With rSCAN, we obtain for orthorhombic CrCs₂S₂ (space group Ibam) a near-Fermi-level density of states (DOS, window half-width ≈ 0.4 eV) of 0.369 states/eV per atom, a spin polarisation near the Fermi level of 99.99 % and a largest atomic spin magnetic moment of 3.640 μ_B. With PBE+D3(BJ), we obtain for Ga_Pt (next to 6 Se) in trigonal Pt₃S₂Se₄ (space group P-3m1) (substitution level 1/12) a near-Fermi-level density of states (DOS, window half-width ≈ 0.4 eV) of 0.201 states/eV per atom. With r2SCAN, we obtain for monoclinic W₃Hf₃C₅ (space group Cm) a near-Fermi-level density of states (DOS, window half-width ≈ 0.4 eV) of 0.345 states/eV per atom. Calculations on a neutral Os vacancy (6-fold site) in ZrOs2 (space group P63/mmc) (36-atom cell) with r2SCAN yield a near-Fermi-level density of states (DOS, window half-width ≈ 0.4 eV) of 0.859 states/eV per atom.